Compound, Case, Method, Remark, Result
"SiMe3(NMe2) adsorbed on hydroxylated α-Al2O3(0001), with 15.3 bridging OH per nm²", "coverage 0.73 per nm², intact", RPA+rSE@PBEsol//r²SCAN+rVV10, not checked against measurements, "energy of adsorption, negative when adsorption is favorable -0.73 eV"
CH₄ on I/Ru(0001) at an I precoverage of 5.9 atoms/nm², 1.02 nm² cell, RPBE//rev-vdW-DF2, the same calculation in rev-vdW-DF2 missed its lab check on clean surfaces, Ead (negative = bound) 0.15 eV; coverage-induced change in adsorption energy from the clean surface (positive if weaker) 0.04 eV
"SiH3(NMe2) adsorbed on Si(111), with one Cl on each top Si atom", "coverage 0.87 per nm², intact", RPBE-D3//r²SCAN+rVV10, not checked against measurements, "energy of adsorption, negative when adsorption is favorable -0.32 eV"
SiMe3(OMe) adsorbed on amorphous Si3N4 with 4.3 NH2 and 4.3 NH per nm², "coverage 0.86 per nm², intact", RPA+rSE@PBEsol//r²SCAN+rVV10, "not checked against measurements; one small patch, and a learned potential made the glass; the surface is metastable, as it has a lower form", "energy of adsorption, negative when adsorption is favorable -0.63 eV"
TiCp2Me2 adsorbed on α-cristobalite SiO2(101) with 4.9 single silanols per nm², "coverage 0.61 per nm², intact", rev-vdW-DF2//r²SCAN+rVV10, the same calculation in r2SCAN+rVV10 missed its lab check, "energy of adsorption, negative when adsorption is favorable -0.70 eV"
"Ti(OiPr)4 adsorbed on fluorinated monoclinic HfO2(-111), with 18.3 F per nm²", "coverage 0.57 per nm², intact", r²SCAN+rVV10, "not checked against measurements; the surface is metastable, as it has a lower form; a bond of the surface opens", "energy of adsorption, negative when adsorption is favorable -2.69 eV"
Ge(100)-(2×1) with one H on each dimer atom and adsorbed SiF₄, "coverage 0.78 per nm², intact", r²SCAN+rVV10, not checked against measurements, "energy of adsorption, negative when adsorption is favorable -0.26 eV"
RuCp2 adsorbed on bare MgO(100), "coverage 0.71 per nm², intact", rev-vdW-DF2//r²SCAN+rVV10, not checked against measurements, "energy of adsorption, negative when adsorption is favorable -0.47 eV"
MoO₂Br₂ on Si-terminated tetragonal MoSi₂(112) with 12.1 preadsorbed O atoms per nm², 1.24 nm² cell, optB88-vdW//rev-vdW-DF2, "the same calculation in rev-vdW-DF2 missed its lab check on clean surfaces; the surface itself rearranges; the layer rearranges into a higher form than its reference, and a lower one may exist; it may split as it lands; the layer has a lower arrangement that the search missed; may include a further rebuilding of the surface", Ead (negative = bound) -1.85 eV
OH on fluorinated anatase TiO₂(101) (5.2 terminal and 5.2 bridging F per nm²), "coverage 0.86 per nm², intact", rev-vdW-DF2//r²SCAN+rVV10, not checked against measurements, "energy of adsorption, negative when adsorption is favorable -0.36 eV"
"EtSH adsorbed on Si0.5Ge0.5(100), with OH on each dimer's Si and H on its Ge, on alternate sides of the row", "coverage 0.82 per nm², intact", ωB97M-V//r²SCAN+rVV10, not checked against measurements; one random arrangement of the alloy, "energy of adsorption, negative when adsorption is favorable -0.53 eV"
NH₂ on an amorphous InGaZnO₄ film surface with [OH] = 6.9 nm⁻², "coverage 0.86 per nm², intact", RPBE-D3//r²SCAN+rVV10, "not checked against measurements; one small patch, and a learned potential made the glass; the surface is metastable, as it has a lower form; a bond of the surface opens", "energy of adsorption, negative when adsorption is favorable -0.85 eV"